DFT results

r²SCAN gives the (001) facet of Ru2PdGa3 (Cmmm) (a half layer of Ga termination above Ru2Pd) an isotropic part of the surface stress tensor (positive for tension) of 1.1 N/m.

r²SCAN predicts that the (100) facet of Ho2Au2Sn (P42/mnm) (a half layer of Sn termination above 2 Au) has an isotropic part of the surface stress tensor (positive for tension) of 2.0 N/m.

r²SCAN predicts that the (101) facet of BaScCo4P4 (P4/mmm) (P termination above P and Co) has an isotropic part of the surface stress tensor (positive for tension) of 0.7 N/m.

r²SCAN gives the (10-14) facet of ZrTaC2 (R-3m) (ZrTaC2 termination above ZrTaC2) an isotropic part of the surface stress tensor (positive for tension) of 3.6 N/m.

r²SCAN gives the (100) facet of tetragonal tungsten bronze Ba3Nb5O15 (O (out of NbO2) termination above NbO) an isotropic part of the surface stress tensor (positive for tension) of 0.0 N/m.

r²SCAN predicts that the (001) facet of AuSn2 (Pbca) (Sn termination above Au) has an isotropic part of the surface stress tensor (positive for tension) of 0.1 N/m.

r²SCAN predicts that the (11-2) facet of Y5Ir2O12 (C2/m) (O termination above IrO4) has an isotropic part of the surface stress tensor (positive for tension) of 2.0 N/m.

r²SCAN gives the (010) surface of Al2Se3 (Cc) (ending in Al over AlSe3) an isotropic part of the surface stress tensor (positive for tension) of -0.1 N/m.

r²SCAN gives the (10-10) facet of DyCuSi (P63/mmc) (a half layer of Dy termination above CuSi) an isotropic part of the surface stress tensor (positive for tension) of -0.1 N/m.

r²SCAN gives the (100) surface of Y2Cu2O5 (Pnma) (ending in CuO2 over CuO2 and Y4O2) an isotropic part of the surface stress tensor (positive for tension) of 1.2 N/m.

r²SCAN gives the (001) facet of NdFe2Si2 (I4/mmm) (a half layer of Nd termination above Si) an isotropic part of the surface stress tensor (positive for tension) of 1.9 N/m.

r2SCAN+U gives the (100) facet of MnNbF6 (Fm-3m) (F termination above MnNbF4) an isotropic part of the surface stress tensor (positive for tension) of 0.7 N/m.

r²SCAN gives the (0001) surface of ScAuAl4Ge2 (R-3m) (ending in half a plane of Sc over Ge) an isotropic part of the surface stress tensor (positive for tension) of -0.2 N/m.

r²SCAN gives the (110) facet of Ba2EuReO6 (Fm-3m) (2 O termination above Ba2EuReO2) an isotropic part of the surface stress tensor (positive for tension) of 0.3 N/m.

r²SCAN predicts that the (01-18) facet of Ti3MoC4 (R-3m) (Ti3MoC4 termination above Ti3MoC4) has an isotropic part of the surface stress tensor (positive for tension) of 3.6 N/m.

r²SCAN predicts that the (0001) facet of Sr6Ga5N (R-3c) (a half layer of Ga termination above 3 Sr) has an isotropic part of the surface stress tensor (positive for tension) of -0.2 N/m.

r²SCAN predicts that the (0001) facet of SrLaZn2Si2 (P-3m1) (a half layer of Sr termination above ZnSi) has an isotropic part of the surface stress tensor (positive for tension) of 0.0 N/m.

r²SCAN gives the (001) facet of ThCo2Sn2 (P4/nmm) (a half layer of Sn termination above Co) an isotropic part of the surface stress tensor (positive for tension) of -4.7 N/m.

r2SCAN+rVV10 gives the (10-1) facet of ZrTeSeS (P21/m) (Te termination above S) an isotropic part of the surface stress tensor (positive for tension) of 0.2 N/m.

r²SCAN predicts that the (001) facet of YRhGe2 (Immm) (a half layer of Y termination above 2 Ge) has an isotropic part of the surface stress tensor (positive for tension) of -0.4 N/m.

r²SCAN predicts that the (100) surface of MgPd3Al2 (P4/mmm) (ending in half a plane of Pd over MgAl2) has an isotropic part of the surface stress tensor (positive for tension) of 2.0 N/m.

r²SCAN predicts that the (100) facet of Cr3Ga (Pm-3n) (a half layer of Cr termination above Cr2Ga) has an isotropic part of the surface stress tensor (positive for tension) of 1.2 N/m.

r²SCAN gives the (001) facet of La3Cr2N6 (I4/mmm) (N termination above La) an isotropic part of the surface stress tensor (positive for tension) of -1.4 N/m.

r²SCAN gives the (101) facet of Tl2TiO3 (Pnma) (Tl termination above Tl and O) an isotropic part of the surface stress tensor (positive for tension) of 0.0 N/m.